| Formula | Functional | Remark | Shortest distance to an Rh atom at the transition state of the lowest-barrier hop [angstrom] | zTS − z_top(clean) for the lowest-barrier hop [angstrom] | net atomic charge from Bader analysis at the saddle of the easiest hop [e] | abs(ms) of the adatom from Hirshfeld partitioning, saddle point of the lowest-barrier hop [Bohr magnetons] |
|---|---|---|---|---|---|---|
| a single Rh adatom on Rh(111) with Ru in a quarter of its top layer | PBEsol | the added element's arrangement is assumed | 2.40 | 1.92 | 0.00 | 0.00 |